Computed values

According to r²SCAN, a N–P defect pair (N_O–P_Si) in tetragonal O₄SiZr (space group No. 141) (charge +1, Cs symmetry, atom: the defect's P, with 3 O and 1 N as neighbours) has an on-site force constant along the stiffest axis (all other atoms fixed) of 69.1 eV/Å², an on-site force constant along the intermediate principal axis (all other atoms fixed) of 54.7 eV/Å² and an on-site force constant along the softest direction (all other atoms fixed) of 49.6 eV/Å².
At the LAK on r2SCAN geometries level, an In atom (bonded to 5 O at 2.09 to 2.20 Å) in amorphous ternary oxide containing indium and gallium in a mole ratio of 3 to 1 (defect-free, quenched sample 8) (remark: such values missed their lab check, which had only other elements; a learned potential made the glass) shows a quadrupole coupling constant C_Q of ¹¹⁵In of -162 MHz.
At the rev-vdW-DF2 level, AlCp adsorbed on Al/Ru-terminated RuAl(110) (remark: this method missed its lab check on binding energies; an adsorbate's ring lies on the surface, and has nearly left its metal) shows a free energy of adsorption with harmonic vibrational contributions at 200 °C and 10 Pa of -1.66 eV, a free energy of adsorption with harmonic vibrational contributions at 300 °C and 10 Pa of -1.38 eV and a free energy of adsorption with harmonic vibrational contributions at 400 °C and 10 Pa of -1.10 eV.
According to rev-vdW-DF2, the band of the Hf-O stretch of O bonded to Hf and Ta (mixed with the antisymmetric Hf-O stretch of O bonded to three Hf and Ta; one mode per cell) at the reacting site after the step O-H* + TaCl5 → O-TaCl4* + HCl on hydroxylated m-HfO₂(-111) with 2.3 terminal and 2.3 bridging OH groups per nm² (1.3 nm² cell) (remark: not checked against measurements; the product may have lower forms) has an IR intensity per cell from the dynamic dipole normal to the surface of 4.2 km/mol.
At the r2SCAN-D4//ωB97X-D3(BJ) level, the production of NiPr₂⁻ plus PH₂ by dissociative attachment of a free electron to vapor-phase PH₂(NiPr₂) (remark: not checked against measurements) shows a thermodynamic threshold energy at 0 K of 1.73 eV.
According to rev-vdW-DF2, gaseous Mo(C12H10N3)2(NtBu)2 (C12H10N3 has SMILES c1ccc(N=N[N-]c2ccccc2)cc1) (from the crystal with space group P21/c, 4 formula units per primitive cell) has an electric dipole moment of 1.70 D and a mean bond length ⟨d(Mo–N)⟩ of 2.072 angstrom.
According to HSE06, a Hf–Sn defect pair (Hf_Si–Sn_Si) in alpha-quartz O₂Si (charge -1, spin 1/2, about C1 symmetry, nucleus: O with 2 Si at 1.61 to 1.62 Å, 3.14 Å from the atom with the most spin) (remark: a lower, rearranged state exists) has a principal component of A(¹⁷O) with the smallest absolute value of -36.4 MHz, a ¹⁷O principal hyperfine coupling constant (middle by magnitude) of -36.5 MHz, a ¹⁷O A-tensor eigenvalue of largest magnitude of -48.5 MHz and a core contribution to the ¹⁷O Fermi contact term of 2.41 MHz.
According to r²SCAN, Mg migration by the vacancy mechanism in Ta2N (space group P-31m) (on Ta's site, paired with a vacancy of Ta) (remark: not checked against measurements) has an Eb(solute–vacancy), with Eb > 0 for attraction of 0.00 eV.
According to r²SCAN, decohesion at a (111) layer of cobalt atoms substituting for rhodium in cubic Rh (space group No. 225) (4.0 Co per nm² or 1 per 4 primitive cells of the plane, neutral cell, cut between atomic planes 2.19 Å apart) (remark: r2SCAN probably overstates the clean faces' magnetism) has an unrelaxed E_sep (opening δ = 0.25 Å) of 0.447 J/m2, an unrelaxed E_sep (opening δ = 0.45 Å) of 1.088 J/m2, an unrelaxed E_sep (opening δ = 0.65 Å) of 1.760 J/m2, an unrelaxed E_sep (opening δ = 0.9 Å) of 2.465 J/m2, an unrelaxed E_sep (opening δ = 1.4 Å) of 3.498 J/m2 and an unrelaxed E_sep (opening δ = 2.2 Å) of 4.222 J/m2.
According to r²SCAN, a Zn atom (bonded to 4 O; 3.85 Å from the defect) at an O vacancy holding two H (charge 0; as two H on metals; the missing O was bonded to 3 In and 1 Zn; nearest metals Zn at 1.9 Å, In at 2.1 Å, In at 2.2 Å, In at 2.8 Å and In at 3.0 Å) in amorphous ternary oxide containing indium and zinc in a mole ratio of 1 to 1 (remark: not checked against measurements; a learned potential made the glass; with the core hole its sign may differ) has an initial-state Zn 1s core-level binding energy shift relative to the Zn average in the defect-free film of 0.21 eV and a Zn 1s BE shift (initial state only, same atom, defective minus pristine) of -0.07 eV.
At the r2SCAN on r2SCAN+rVV10 geometries level, intact adsorbed (3-aminopropyl)triethoxysilane on α-Al₂O₃ (0001) (hydroxylated, bridging OH: 15.3 nm⁻²) (coverage 0.73 per nm²) shows a ΔVL on adsorption with respect to the adsorbate-free substrate of -0.53 eV.
According to rev-vdW-DF2, the reaction Ti(N(CH3)2)3(Cp)* → Ti(N(CH3)2)2(Cp)* + N(CH3)2* on Si-terminated C54-TiSi2(111) precovered with 7.7 CH3 per nm² (1.82 nm² cell) (remark: this method missed its lab check on clean surfaces' barriers; the barrier may be too high, as the path starts above the reactants' lowest state; the surface itself rearranges; the layer rearranges into a higher form than its reference, and a lower one may exist) has an Ea,app (from the gas-phase reactant) of 1.54 eV.
According to r2SCAN+rVV10 with PBEsol's Born charges and ε∞, Sr₅Ti₄O₁₃:Zr (Ruddlesden-Popper structure, 2 Zr in place of Ti per 2 f.u.) (lowest arrangement found, stress-free, space group Cc, the ideal Ruddlesden-Popper cell's axes a ≤ b, single domain at 0 K and fixed strain) (remark: this method missed its lab check; the cell is polar, so this may be a frozen ferroelectric's response) has an average static dielectric constant of 147, an εs along a of 203, a b-axis static dielectric constant of 203 and a static dielectric constant along c of 34.5.
At the r2SCAN with a full core hole level, a random O atom in amorphous In₂O₃ (defect-free) (remark: such values missed their lab check; a learned potential made the glass) shows an O K-edge XAS centroid (528–548 eV, 1 eV broadening, calibrated to the measured ZnO peak, averaged over 56 sites) of 538.23 eV, an O K-edge absorption centroid (528–548 eV, 1 eV broadening, calibrated to the measured ZnO peak, minimum over 56 sites) of 537.64 eV, a center of gravity of the O K-edge absorption spectrum between 528 and 548 eV (broadened by 1 eV, calibrated against the measured peak of ZnO, highest of 56 sites) of 538.65 eV, a site-to-site scatter of the normalized first moment of the O K-edge absorption spectrum (1σ, 56 sites) of 0.24 eV, an E_centroid (O K-edge XAS, 528–548 eV, 1 eV broadening, calibrated to expt. ZnO peak, avg. of the 19 sites bonded to 3 In) of 538.24 eV and an E_centroid (O K-edge XAS, 528–548 eV, 1 eV broadening, calibrated to expt. ZnO peak, avg. of the 37 sites bonded to 4 In) of 538.22 eV.
According to HSE06 on r2SCAN geometries, an In atom (bonded to 5 O; 3.86 Å from the defect) at an O vacancy (charge +2; the missing O was bonded to 4 In; nearest metals In at 2.4 Å, In at 2.5 Å, In at 2.5 Å, In at 2.7 Å and Zn at 3.5 Å) in amorphous ternary oxide containing indium and zinc in a mole ratio of 2 to 1 (remark: such values missed their lab check, which had only other elements; a learned potential made the glass) has a quadrupole coupling constant C_Q of ¹¹⁵In of 425 MHz.
At the RPBE//rev-vdW-DF2 level, the reaction SiH2I2* → SiHI2* + H* on Si-terminated tetragonal MoSi2(112) precovered with 4.0 N(CH3)2 per nm² (1.24 nm² cell) (remark: it binds differently on the clean surface) shows a ΔEa,app (covered − clean), with gas-phase reference states of 1.75 eV.
At the r2SCAN+rVV10 level, an individual Mg atom on the (100) surface of Ta shows a nearest-neighbor Ta distance at the lowest-energy site of 3.01 angstrom, a height h at the preferred adsorption site, above the top atom of the clean surface of 1.84 angstrom, a Bader partial charge at the energetically preferred site of 0.92 e and a size of the adatom's Hirshfeld spin moment at its lowest-energy binding site of 0.00 μB.
At the HSE06 level, N on O's site next to N on O's site in hexagonal La2O3 (space group P-3m1) (charge +1, spin 1/2, on the O site with 6 La at a mean 2.73 Å and the O site with 4 La at a mean 2.39 Å, about Cs symmetry, nucleus: La with 6 O at 2.33 to 2.86 Å and 2 N at 2.50 to 2.94 Å, 2.94 Å from the atom with the most spin) (remark: this charge is never the stable one; the isotropic part lacks core polarization) shows a smallest-magnitude principal value of the ¹³⁹La hyperfine tensor of 5.30 MHz, a principal ¹³⁹La hyperfine coupling of second-largest magnitude of 8.19 MHz and a ¹³⁹La A-tensor principal component (largest in magnitude) of 50.9 MHz.
At the rev-vdW-DF2 level, an ordered monolayer of the phosphonic acid C10H6F17O3P (R-PO(OH)2 → RPO3H* + H*, R = 1H,1H,2H,2H-perfluorodecyl, H* on a surface anion) on bare rutile TiO₂(110) (3.49 molecules per nm², 2 per cell) (remark: sensitive to the slab's thickness) shows a tail gauche bond count of 0 per cell, a mean molecule–substrate bond count of 1.5 per molecule and an average O–Ti bond length (molecule–surface) of 2.02 angstrom.
At the HSE06 level, O on N's site next to interstitial H in β-Si3N4 (space group P63/m) (on the N site with 3 Si neighbours at a mean 1.74 Å, net spin 1 μB at charge -1 and 0 μB at charge -2, in a metastable form at charge -1) (remark: one charge is never the lowest (negative U); it has rearranged away from the named sites; the pair isn't bound at some charges) shows a total mass-weighted distortion ΔQ (-1/-2) of 5.15 amu^½ Å and a maximum ionic displacement between the -1 and -2 charge states of 0.92 angstrom.
At the HISS level, an As vacancy with added O near the interface of Al2O3 on Ga-terminated GaAs(001) (1.7 Å into the GaAs from interface 1, the upper cation-terminated (001) face of GaAs against Al2O3) (remark: one site in one model; shallow levels aren't counted) shows a q(EF = E_VBM), GaAs of 1 e and a favored charge state under n-type-limit conditions, EF = EC of GaAs of -1 e.
According to ωB97M-V with measured sublimation enthalpies, the reaction Ir(hfac)(CO)2(g) + Zn(C2H5)2(g) → Ir(s) + Zn(C2H5)(hfac)(g) + C2H4(g) + 2 CO(g) + 1/2 H2(g) (hfac: hexafluoroacetylacetonate) (remark: this method missed its lab check) has a heat of reaction at 298 K (ΔH) of 0.30 eV.
At the r²SCAN level, Ir at the Si position in 4H-CSi (4H polytype, charge +1, on the Si site with 4 C at 1.88 to 1.89 Å, atom: C with 3 Si at 1.90 Å and 1 Ir at 1.98 Å, 2.0 Å from the defect) shows a net Bader charge on C in the ground state of -2.06 e and a C Bader charge variation ΔQ with respect to the perfect lattice of 0.67 e.
According to PBE0-D3(BJ)//ωB97X-D3(BJ), the bimolecular gas-phase exchange IrCl₃ + SiH₂I₂ → IrCl₂I + SiH₂ClI (remark: not checked against measurements; strong spin-orbit coupling is left out) has a 298 K activation enthalpy for the triplet channel measured from the separated-reactant asymptote of -57.3 kJ/mol.